[PBEsol + transition-state theory with r2SCAN vibrations] ZrSi (Cmcm), stoichiometric crystal (remark: the same calculation in r2SCAN missed its lab check on diffusion in compounds; a lower path may exist): E_a of the net-transport (non-tracer) diffusivity of Si along a at 300 °C = 5.91 eV, log10 D_Si (cm²/s) at 100 °C, ∥ a, net transport, not tracer = -78.8, log10 D_Si (cm²/s) at 300 °C, ∥ a, net transport, not tracer = -50.9, log10 D_Si (cm²/s) at 400 °C, ∥ a, net transport, not tracer = -43.2
[RPBE + transition-state theory with r2SCAN vibrations] tetragonal hafnium silicide Hf2Si (#140), Si-rich by 0.2 at.% (remark: the same calculation in r2SCAN missed its lab check on diffusion in compounds; a lower path may exist): E_a of Si net-transport diffusivity (not tracer) at 300 °C, ⊥ c = 4.23 eV, log10 of the mass-transport (not tracer) diffusion coefficient of Si in cm²/s at 100 °C in the basal plane = -58.7, log10 of the mass-transport (not tracer) diffusion coefficient of Si in cm²/s at 300 °C in the basal plane = -38.8, log10 of the mass-transport (not tracer) diffusion coefficient of Si in cm²/s at 400 °C in the basal plane = -33.3
[RPBE + transition-state theory with r2SCAN vibrations] orthorhombic rhodium silicide RhSi (#62), exactly stoichiometric (remark: the same calculation in r2SCAN missed its lab check on diffusion in compounds; a lower path may exist): E_a of the net-transport (non-tracer) diffusivity of Si along b at 300 °C = 2.79 eV, log10 D_Si (cm²/s) at 100 °C, ∥ b, net transport, not tracer = -39.0, log10 D_Si (cm²/s) at 300 °C, ∥ b, net transport, not tracer = -25.9, log10 D_Si (cm²/s) at 400 °C, ∥ b, net transport, not tracer = -22.2
[r2SCAN + transition-state theory with r2SCAN vibrations] tetragonal lanthanum silicide LaSi2 (#141), Si-rich by 0.2 at.% (remark: this method missed its lab check on diffusion in compounds; leaves out a mechanism that could be faster; a lower path may exist): diffusion activation energy Q of Si in the c direction at 300 °C (net atomic transport, not tracer) = 1.78 eV, base-10 logarithm of the net-transport diffusion coefficient of silicon along [001], as distinct from its tracer value, in cm²/s at 100 °C = -24.8, base-10 logarithm of the net-transport diffusion coefficient of silicon along [001], as distinct from its tracer value, in cm²/s at 300 °C = -16.4, base-10 logarithm of the net-transport diffusion coefficient of silicon along [001], as distinct from its tracer value, in cm²/s at 400 °C = -14.1, pre-exponential factor of the net-transport (non-tracer) diffusion coefficient of Si along the c axis = 0.2 cm²/s, ΔV* for Si diffusion ∥ c (net transport, not tracer) = 0.92 atomic volumes
[PBEsol + transition-state theory with r2SCAN vibrations] NbSi2 (P6222), 0.2 at.% excess Nb (remark: the same calculation in r2SCAN missed its lab check on diffusion in compounds; a lower path may exist): diffusion activation energy Q of Si in the c direction at 300 °C (net atomic transport, not tracer) = 1.61 eV, base-10 logarithm of the net-transport diffusion coefficient of silicon along [001], as distinct from its tracer value, in cm²/s at 100 °C = -27.2, base-10 logarithm of the net-transport diffusion coefficient of silicon along [001], as distinct from its tracer value, in cm²/s at 300 °C = -19.5, base-10 logarithm of the net-transport diffusion coefficient of silicon along [001], as distinct from its tracer value, in cm²/s at 400 °C = -17.4
[r2SCAN + transition-state theory with r2SCAN vibrations] orthorhombic palladium silicide PdSi (#62), Si-rich by 0.2 at.% (remark: this method missed its lab check on diffusion in compounds; a lower path may exist): diffusion activation energy Q of Si in the c direction at 300 °C (net atomic transport, not tracer) = 2.57 eV, base-10 logarithm of the net-transport diffusion coefficient of silicon along [001], as distinct from its tracer value, in cm²/s at 100 °C = -33.2, base-10 logarithm of the net-transport diffusion coefficient of silicon along [001], as distinct from its tracer value, in cm²/s at 300 °C = -22.1, base-10 logarithm of the net-transport diffusion coefficient of silicon along [001], as distinct from its tracer value, in cm²/s at 400 °C = -18.8, pre-exponential factor of the net-transport (non-tracer) diffusion coefficient of Si along the c axis = 3 cm²/s, ΔV* for Si diffusion ∥ c (net transport, not tracer) = 0.83 atomic volumes
[PBEsol + transition-state theory with r2SCAN vibrations] tetragonal platinum silicide Pt2Si (#139), Si-rich by 0.2 at.% (remark: the same calculation in r2SCAN missed its lab check on diffusion in compounds; a lower path may exist): E_a of Si net-transport diffusivity (not tracer) at 300 °C, ⊥ c = 0.87 eV, log10 of the mass-transport (not tracer) diffusion coefficient of Si in cm²/s at 100 °C in the basal plane = -18.4, log10 of the mass-transport (not tracer) diffusion coefficient of Si in cm²/s at 300 °C in the basal plane = -14.3, log10 of the mass-transport (not tracer) diffusion coefficient of Si in cm²/s at 400 °C in the basal plane = -13.2
[PBEsol + transition-state theory with r2SCAN vibrations] CaSi2 (R-3m), 0.2 at.% excess Ca (remark: the same calculation in r2SCAN missed its lab check on diffusion in compounds; a lower path may exist): E_a of Si net-transport diffusivity (not tracer) at 300 °C, ⊥ c = 0.35 eV, log10 of the mass-transport (not tracer) diffusion coefficient of Si in cm²/s at 100 °C in the basal plane = -7.5, log10 of the mass-transport (not tracer) diffusion coefficient of Si in cm²/s at 300 °C in the basal plane = -5.7, log10 of the mass-transport (not tracer) diffusion coefficient of Si in cm²/s at 400 °C in the basal plane = -5.3